Simulation summary

r2SCAN predicts that YPmK₂O₄ in P2/m has an electron mass (at 17° from c) of 0.64 m_e, an electron mass (at 17° from the normal to the bc plane) of 0.78 m_e and an electron mass (along b) of 0.79 m_e.

r2SCAN gives IrNiSi in F4̄3m a formation energy of -0.58 eV per atom.

r2SCAN gives NpPtBaO₆ in P312 an electrons per atom (filled shells, Ba 5p) of 5.9, a band centre from the valence band top (filled shells, Ba 5p) of -10.93 eV, an electrons per atom (filled shells, Pt 5d) of 7.6, a band centre from the valence band top (filled shells, Pt 5d) of -3.87 eV, an electrons per atom (filled shells, Np 6d) of 1.6 and a band centre from the valence band top (filled shells, Np 6d) of -4.20 eV.

r2SCAN predicts that La2AgAuSn2 in P3m1 has a nearest neighbours (Ag–Sn) of 2.82 Å, a nearest neighbours (Au–Sn) of 2.83 Å, a nearest neighbours (La–Au) of 3.21 Å and a nearest neighbours (La–Ag) of 3.24 Å.

r2SCAN predicts that Ca5Mg4 in I4/mmm has a nearest neighbours (Mg–Mg) of 3.14 Å, a nearest neighbours (Ca–Mg) of 3.46 Å and a nearest neighbours (Ca–Ca) of 3.48 Å.

r2SCAN shifted to the HSE06 gap predicts that AgAlMo2O8 in C2/c has an onset of direct absorption at 1 per μm of 4.43 eV, a computed onset above band gap of 0.07 eV, an onset of direct absorption at 10 per μm of 4.61 eV, a direct absorption at 589 nm of 0.00 per μm and an efficiency of an ideal solar cell 0.5 μm thick by direct absorption of 0.0 %.

HSE06 predicts that RhTeI in C2/m has a computed band gap of 1.02 eV.

r2SCAN gives FePt6Cu5 in Immm a plasma frequency of 5.76 eV, a rms Fermi velocity of 6.20 ×10⁵ m/s, a resistivity times mean free path of 10.5 ×10⁻¹⁶ Ω m², a lowest plasma frequency of 5.44 eV, a highest plasma frequency of 6.16 eV and a resistivity times mean free path along best axis of 9.08 ×10⁻¹⁶ Ω m².

r2SCAN gives Ag5Ge2O6 in P-31m an elastic constant (C11) of 263 GPa, an elastic constant (C12) of 114 GPa, an elastic constant (C13) of 93.0 GPa, an elastic constant (C33) of 285 GPa, an elastic constant (C44) of 23.2 GPa and an elastic constant (C15) of 6.7 GPa.

r2SCAN+rVV10 gives Ag₃IBr₂ in Imm2 a formation energy of -0.32 eV per atom.

r2SCAN+rVV10 predicts that RhBa₄NBr₂ in P2/m has a hole mass (along b) of 0.67 m_e, a hole mass (at 2° from a) of 1.7 m_e and a hole mass (at 2° from the normal to the ab plane) of 2.1 m_e.

r2SCAN+rVV10 shifted to the HSE06 gap predicts that Tl₂RbFrCl₈ in I4̄ has a refractive index at 589 nm (across c) of 1.80 and a refractive index at 589 nm (along c) of 1.78.

r2SCAN+U gives VMg₆O₈ in Fm3̄m a gap slope with pressure of -5.0 meV/GPa, a computed gap slope with log volume of 0.74 eV, a computed least direct gap slope with log volume of 0.74 eV, a log moment slope with log volume of 0.12 and a hydrostatic bulk modulus of 150 GPa.

r2SCAN+rVV10 shifted to the HSE06 gap predicts that Pm₂NdLi₃Te₆ in C2/m has a refractive index at 589 nm (perpendicular to the ab plane) of 3.13, a refractive index at 589 nm (along b) of 3.36 and a refractive index at 589 nm (along a) of 3.36.

r2SCAN+rVV10 gives CuSb2Xe4F20 in I-4 an elastic constant (C16) of -0.1 GPa.

r2SCAN predicts that SrAuAl in P213 has an electrons per atom (filled shells, Au 5d) of 9.7, a band centre from the Fermi level (filled shells, Au 5d) of -5.40 eV, an electrons per atom (filled shells, Al 3p) of 2.8 and a band centre from the Fermi level (filled shells, Al 3p) of -2.38 eV.